DFT results

According to r²SCAN+rVV10, Li2RhSb [F-43m] has a magnetic moment per atom of 0.00 μB per atom.
According to r2SCAN, Zn3Mn4N8 [P3m1] (remark: the magnetic order is undecided) has a magnetic moment per atom of 0.67 μB per atom.
According to r2SCAN, AcTh3Ru4 [P2_1/m] has an atomic volume of 23.1 Å³ per atom.
At the HSE06 level, Cu2InBS4 [I-4] (elements: metals) shows a minimum site-exchange energy of two unlike atoms of 1.02 eV.